First-principles data

Within HSE06, the indium-aluminum pair (In$_{Sn}$–Al$_{Sn}$) in cassiterite (tin(IV) oxide) (charge -1, spin 1/2, about Cs symmetry, nucleus: Sn with 6 O at 2.02 to 2.11 Å, 3.72 Å from the atom with the most spin) (remark: the isotropic part lacks core polarization) is found to have an isotropic ¹¹⁹Sn hyperfine coupling constant A$_{iso}$ of 16.1 MHz and an anisotropic ¹¹⁹Sn hyperfine coupling constant b (A∥ = a + 2b) of -0.41 MHz.